Simulation summary

compound, symmetry, method, K0 [GPa]
Cd30SnSe24S8, P-43m, r2SCAN+rVV10, 47